DFT results

* VTeSe (C2/m): r2SCAN+rVV10 mean Bader charge on vanadium atoms 1.26 e, mean Bader charge on tellurium atoms -0.46 e, mean Bader charge on selenium atoms -0.79 e
* Ti4V2Si3C3 (C2/c): r2SCAN resistivity–mean free path product along the worst axis 24.7 ×10⁻¹⁶ Ω m²
* AcZnSbO5 (C2/c): r2SCAN electron density-of-states effective mass 0.32 m₀, NC (300 K) 4.6e+18 cm⁻³, gap to the next-higher conduction band 2.68 eV, hole effective mass mp* 2.4 m₀, m*_DOS,h 6.1 m₀, valence-band effective DOS at 300 K 3.7e+20 cm⁻³
* CuNiMnSe4 (Imma): r2SCAN Cu 3d orbital occupancy per atom 9.6, copper 3d band centre (filled states only, Fermi level at zero) -2.66 eV, Ni 3d orbital occupancy per atom 8.6, nickel 3d band centre (filled states only, Fermi level at zero) -2.71 eV, Mn 3d orbital occupancy per atom 5.3, manganese 3d band centre (filled states only, Fermi level at zero) -3.58 eV